First-principles data

formula  case  functional  remark  result
SiHMe3 adsorbed on fluorinated monoclinic HfO2(001), with 7.6 bridging F per nm²  coverage 0.95 per nm², intact  r2SCAN+rVV10  one of several forms of this termination; the surface is metastable, as it has a lower form  net QTAIM charge of the adsorbate 0.09 e; shift in the local vacuum level above the surface upon adsorption -0.76 eV
CH4 adsorbed on Si(111)-(1×1)-Cl with monolayer Cl termination of the top Si atoms  undissociated, 0.87 molecules/nm²  r2SCAN+rVV10  -  net QTAIM charge of the adsorbate 0.00 e; shift in the local vacuum level above the surface upon adsorption 0.00 eV
NH2 adsorbate on the Co/Si-terminated CoSi2(110) facet  -  rev-vdW-DF2  -  net atoms-in-molecules (AIM) charge of the adsorbate -0.76 e; adsorption-induced work function shift Δφ for a surface area of 1.21 nm² per adsorbate -0.47 eV; maximum harmonic vibrational wavenumber of the adsorbate 3392 cm⁻¹
2,3-dimethyl-1,3-butadiene adsorbed on α-cristobalite SiO2(101) with 4.9 single silanols per nm²  undissociated, 0.61 molecules/nm²  r2SCAN+rVV10  -  net QTAIM charge of the adsorbate 0.06 e; shift in the local vacuum level above the surface upon adsorption -0.17 eV
acac adsorbed on Cu(111)  acac: acetylacetonate  rev-vdW-DF2  -  net atoms-in-molecules (AIM) charge of the adsorbate -0.70 e; adsorption-induced work function shift Δφ for a surface area of 0.9 nm² per adsorbate -1.03 eV; maximum harmonic vibrational wavenumber of the adsorbate 3106 cm⁻¹
Al(CH3CH(CH2)CH3) adsorbed on Al-terminated Al3Ta(110)  -  rev-vdW-DF2  -  net atoms-in-molecules (AIM) charge of the adsorbate 0.23 e; adsorption-induced work function shift Δφ for a surface area of 1.4 nm² per adsorbate -0.11 eV; maximum harmonic vibrational wavenumber of the adsorbate 3004 cm⁻¹
Cu(CH3C(O)CHC(CH2)O) adsorbed on Al-terminated θ-CuAl2(001)  -  rev-vdW-DF2  -  net atoms-in-molecules (AIM) charge of the adsorbate -2.33 e; adsorption-induced work function shift Δφ for a surface area of 1.46 nm² per adsorbate -0.33 eV; maximum harmonic vibrational wavenumber of the adsorbate 3095 cm⁻¹
BCl3 adsorbed on 4H-SiC(0001), with one H on each top Si atom  coverage 1.02 per nm², intact  r2SCAN+rVV10  -  net QTAIM charge of the adsorbate -0.01 e; shift in the local vacuum level above the surface upon adsorption -0.02 eV
tmm adsorbed on Ru(0001) precovered with 9.8 O per nm²  1.02 nm² cell, tmm: trimethylenemethane  rev-vdW-DF2  -  net atoms-in-molecules (AIM) charge of the adsorbate -0.16 e; change in work function due to adsorption -0.68 eV; maximum harmonic vibrational wavenumber of the adsorbate 3080 cm⁻¹
Ni(CO) adsorbate on the Ni/Si-terminated NiSi(111) facet  -  rev-vdW-DF2  -  net atoms-in-molecules (AIM) charge of the adsorbate -0.31 e; adsorption-induced work function shift Δφ for a surface area of 1.16 nm² per adsorbate 0.14 eV; maximum harmonic vibrational wavenumber of the adsorbate 2021 cm⁻¹
Mo(110) with adsorbed CHCCHCHCO  -  rev-vdW-DF2  -  net atoms-in-molecules (AIM) charge of the adsorbate -2.28 e; adsorption-induced work function shift Δφ for a surface area of 1.12 nm² per adsorbate -0.42 eV; maximum harmonic vibrational wavenumber of the adsorbate 3049 cm⁻¹
HfCl4 adsorbate on a GaAs(100)-(2×2) slab ending in As dimers that each hold one H atom  undissociated, 0.78 molecules/nm²  r2SCAN+rVV10  -  net QTAIM charge of the adsorbate -0.15 e; shift in the local vacuum level above the surface upon adsorption 0.64 eV
SiHCl3/AlN(0001) with NH2 and NH3 on the top-layer Al atoms in a 3:1 ratio  undissociated, 1.00 molecules/nm²  r2SCAN+rVV10  the slab has an unscreened polarization field  net QTAIM charge of the adsorbate 0.00 e; shift in the local vacuum level above the surface upon adsorption -0.28 eV
AlH(CH3)2Br on Al-terminated Al3Ti(110)  -  rev-vdW-DF2  some starts fell apart, so it may be short-lived  net atoms-in-molecules (AIM) charge of the adsorbate -1.34 e; adsorption-induced work function shift Δφ for a surface area of 1.4 nm² per adsorbate -0.02 eV; maximum harmonic vibrational wavenumber of the adsorbate 3010 cm⁻¹
Si(nPr)Cl3 adsorbed on W(110), with half a layer of O in threefold hollows (2×1)  undissociated, 0.88 molecules/nm²  r2SCAN+rVV10  at best metastable, as a reacted form is lower in r2SCAN+rVV10  net QTAIM charge of the adsorbate 0.00 e; adsorbate-induced work function change -0.34 eV
Ti(N(CH3)2)N adsorbed on N/Ti-terminated TiN(100)  -  rev-vdW-DF2  -  net atoms-in-molecules (AIM) charge of the adsorbate -0.34 e; adsorption-induced work function shift Δφ for a surface area of 1.07 nm² per adsorbate 0.09 eV; maximum harmonic vibrational wavenumber of the adsorbate 3026 cm⁻¹
cyclic C(CH3)N(CH3)SiHN(CH3) adsorbed on the Ir(111) surface  -  rev-vdW-DF2  -  net atoms-in-molecules (AIM) charge of the adsorbate 0.56 e; adsorption-induced work function shift Δφ for a surface area of 1.03 nm² per adsorbate -1.54 eV; maximum harmonic vibrational wavenumber of the adsorbate 3039 cm⁻¹
SiMe3(NMe2) adsorbed on bare Pt(111)  coverage 0.94 per nm², intact  r2SCAN+rVV10  -  net QTAIM charge of the adsorbate 0.26 e; adsorbate-induced work function change -1.61 eV
SiHCl adsorbate on Si-terminated RhSi(011) with the MnP structure (lattice axes b < a < c)  -  rev-vdW-DF2  -  net atoms-in-molecules (AIM) charge of the adsorbate 0.42 e; adsorption-induced work function shift Δφ for a surface area of 1.58 nm² per adsorbate 0.08 eV; maximum harmonic vibrational wavenumber of the adsorbate 2100 cm⁻¹
CH3C(CH)NCHCHN adsorbate on the Al/Ni-terminated NiAl(110) facet  -  rev-vdW-DF2  -  net atoms-in-molecules (AIM) charge of the adsorbate -2.24 e; adsorption-induced work function shift Δφ for a surface area of 0.94 nm² per adsorbate -1.06 eV; maximum harmonic vibrational wavenumber of the adsorbate 3096 cm⁻¹
CHCHCHCHCHC adsorbed on Rh(111)  -  rev-vdW-DF2  -  net atoms-in-molecules (AIM) charge of the adsorbate -0.57 e; adsorption-induced work function shift Δφ for a surface area of 1.01 nm² per adsorbate -0.89 eV; maximum harmonic vibrational wavenumber of the adsorbate 3033 cm⁻¹
RuO4 adsorbed on amorphous Al2O3 with 7.2 F per nm²  coverage 0.90 per nm², intact  r2SCAN+rVV10  one small patch, and a learned potential made the glass; the surface is metastable, as it has a lower form  net QTAIM charge of the adsorbate -0.02 e; shift in the local vacuum level above the surface upon adsorption -0.74 eV
MoO2 adsorbed on Si-terminated tetragonal MoSi2(112) precovered with 12.1 O per nm²  1.24 nm² cell  rev-vdW-DF2  the surface itself rearranges; the layer rearranges into a higher form than its reference, and a lower one may exist; the layer has a lower arrangement that the search missed; may include a further rebuilding of the surface  net atoms-in-molecules (AIM) charge of the adsorbate -1.44 e; change in work function due to adsorption 0.05 eV; maximum harmonic vibrational wavenumber of the adsorbate 698 cm⁻¹
AlEt3 adsorbed on a free monolayer of WSe2  undissociated, 0.66 molecules/nm²  r2SCAN+rVV10  -  net QTAIM charge of the adsorbate -0.03 e; shift in the local vacuum level above the surface upon adsorption 0.12 eV